Computed values

When cubic TlO4Cl in F-43m, cubic (under biaxial strain of -1.5% in the (001) plane) is calculated with DFT (LDA) (remark: doubtful), the m_h* (harmonic average over directions) is 2.027 mₑ. When HfZrGe2O8 in C2/m (+0.5% uniaxial strain along [010]) is calculated with DFT-PBE, the m_h* (harmonic average over directions) is 1.731 mₑ, the elastic strain energy is 0.251 meV atom⁻¹ and the uniaxial tensile stress (negative in compression) is 1.582 GPa. When cubic BaTiO3 in Pm-3m is calculated with optB86b-vdW (remark: doubtful), the m_h* (harmonic average over directions) is 1.121 mₑ. We ran DFT (r2SCAN) on tetragonal Sn2Hf4SiGeO16 in P-4m2, tetragonal and found that its m_h* (harmonic average over directions) is 1.475 mₑ. When orthorhombic dilithium metasilicate in Cmc2_1, orthorhombic (under biaxial strain of -1.6% in the (100) plane) is calculated with DFT (LDA), the m_h* (harmonic average over directions) is 2.187 mₑ, the elastic strain energy is 2.891 meV atom⁻¹ and the average in-plane stress (tensile positive) is -2.699 GPa. We ran DFT (LDA) on ilmenite cadmium metastannate (uniaxial strain ∥ [0001]: +1.6%) and found that its m_h* (harmonic average over directions) is 2.442 mₑ. We ran SCAN on GeSi2O6 in C2 (remark: doubtful) and found that its m_h* (harmonic average over directions) is 3.443 mₑ. We ran GFN1-xTB (tight binding) on a freestanding sheet of TiZrPtS6 and found that its m_h* (harmonic average over directions) is 0.678 mₑ.